Q: What does r²SCAN give for an O vacancy with added N near the interface of orthorhombic Hf0.5Zr0.5O2(100) on amorphous SiO2 (0.3 Å into the orthorhombic Hf0.5Zr0.5O2 from interface 1) (remark: one site in one model; includes a wider rearrangement of the stack; not checked against measurements)?
A: The binding energy (positive if bound) relative to a free N atom (charge +2 before and after) is 1.76 eV, the binding energy (positive if bound) relative to a free N atom (charge +1 before and after) is 4.19 eV and the binding energy (positive if bound) relative to a free N atom (Fermi level at the VBM of orthorhombic Hf0.5Zr0.5O2) is 3.31 eV.

Q: What does HSE give for an O vacancy with added N near the interface of amorphous HfO2 on amorphous In3GaZn2O8 (0.5 Å into the amorphous In3GaZn2O8 from interface 2) (remark: one site in one model; not checked against measurements)?
A: The binding energy (positive if bound) relative to a free N atom (charge +1 before and after) is 4.24 eV and the binding energy (positive if bound) relative to a free N atom (charge 0 before and after) is 4.18 eV.

Q: What does r²SCAN give for O vacancy with added N near the amorphous Al2O3/amorphous In3GaZn2O8 interface (0.4 Å into the amorphous Al2O3 from interface 1) (remark: one site in one model; a lower structure may be missing; not checked against measurements)?
A: The binding energy (positive if bound) relative to a free N atom (charge +2 before and after) is 0.90 eV, the binding energy (positive if bound) relative to a free N atom (Fermi level at the VBM of amorphous In3GaZn2O8) is 0.90 eV, the binding energy (positive if bound) relative to a free N atom (Fermi level at mid-gap of amorphous In3GaZn2O8) is 0.91 eV and the binding energy (positive if bound) relative to a free N atom (Fermi level at the CBM of amorphous In3GaZn2O8) is 2.57 eV.

Task: estimate the HISS result for O vacancy with added N near the amorphous SiO2/amorphous InGaZnO4 interface (0.7 Å into the amorphous InGaZnO4 from interface 2) (remark: one site in one model; a lower structure may be missing; includes a wider rearrangement of the stack; its depth differs with its charge; not checked against measurements).
Answer: binding energy (positive if bound) relative to a free N atom (Fermi level at the VBM of amorphous InGaZnO4) 2.49 eV

Q: What does r²SCAN give for O vacancy with added N near the amorphous HfO2/amorphous InGaZn4O7 interface (2.7 Å into the amorphous InGaZn4O7 from interface 1) (remark: one site in one model; includes a wider rearrangement of the stack; a lower structure may be missing; not checked against measurements)?
A: The binding energy (positive if bound) relative to a free N atom (charge +2 before and after) is 2.08 eV, the binding energy (positive if bound) relative to a free N atom (Fermi level at the VBM of amorphous InGaZn4O7) is 2.71 eV, the binding energy (positive if bound) relative to a free N atom (Fermi level at mid-gap of amorphous InGaZn4O7) is 2.08 eV and the binding energy (positive if bound) relative to a free N atom (Fermi level at the CBM of amorphous InGaZn4O7) is 3.29 eV.

Q: What does HISS give for an O vacancy with added N near the interface of amorphous Al2O3 on amorphous InGaZn4O7 (2.2 Å into the amorphous InGaZn4O7 from interface 1) (remark: one site in one model; a lower structure may be missing; the passivant doesn't stay bonded at the defect; includes a wider rearrangement of the stack; not checked against measurements)?
A: The binding energy (positive if bound) relative to a free N atom (Fermi level at the VBM of amorphous InGaZn4O7) is 5.49 eV.

Q: What does HSE give for O vacancy with added N near the amorphous Al2O3/amorphous SiO2 interface (1.2 Å into the amorphous Al2O3 from interface 1) (remark: one site in one model; not checked against measurements)?
A: The binding energy (positive if bound) relative to a free N atom (charge 0 before and after) is 6.20 eV and the binding energy (positive if bound) relative to a free N atom (Fermi level at the CBM of amorphous Al2O3) is 9.35 eV.

Q: What does r²SCAN give for O vacancy with added N near the amorphous HfO2/amorphous InGa3Zn2O8 interface (0.7 Å into the amorphous InGa3Zn2O8 from interface 1) (remark: one site in one model; includes a wider rearrangement of the stack; not checked against measurements)?
A: The binding energy (positive if bound) relative to a free N atom (charge +1 before and after) is 4.10 eV.

Q: What does r²SCAN give for O vacancy with added N near the amorphous Al2O3/amorphous InGaZnO4 interface (0.6 Å into the amorphous Al2O3 from interface 1) (remark: one site in one model; a lower structure may be missing; not checked against measurements)?
A: The binding energy (positive if bound) relative to a free N atom (Fermi level at the CBM of amorphous InGaZnO4) is 3.08 eV.

Task: estimate the HSE result for an O vacancy with added N near the interface of monoclinic HfO2(001) on amorphous SiO2 (0.2 Å into the monoclinic HfO2 from interface 1) (remark: one site in one model; not checked against measurements).
Answer: binding energy (positive if bound) relative to a free N atom (charge 0 before and after) 5.38 eV, binding energy (positive if bound) relative to a free N atom (charge -1 before and after) 8.54 eV and binding energy (positive if bound) relative to a free N atom (Fermi level at the CBM of monoclinic HfO2) 8.43 eV